| formula | system | functional | remark | IR intensity per cell with the field normal to the surface [km/mol] |
|---|---|---|---|---|
| low-cristobalite SiO₂(101) (single-silanol coverage: 4.9 nm⁻²) | band of the C-C stretch of CH bonded to two C and Ru (mixed with the bend of CH bonded to two C and Ru; scissor of CH2 bonded to two C; the higher in wavenumber of 2 such; one mode per cell) at the reacting site after the step Ru(chd)(CO)3 → Ru(chd)(CO)2* + CO (chd = 1,3-cyclohexadiene), cell area 1.6 nm² | r2SCAN+rVV10 | not checked against measurements; the product may have lower forms | 0.4 |
| otherwise H-covered Si(001)-2×1 | band of the Ge-Si stretch of SiH3 bonded to Ge (one mode per cell) at the reacting site after the step SiH3Cl(g) → SiH3* + Cl* (at the two atoms of one dimer (bare Ge and bare Ge)), 2.4 nm² cell | r2SCAN+rVV10 | not checked against measurements; the product may have lower forms | 0.2 |